Formula  Space group  Case  Functional  EA [eV]
(100)-oriented AuPdAgF6 surface  No. 102  terminated by F over 2 F, from the bulk band edges  HSE06  6.72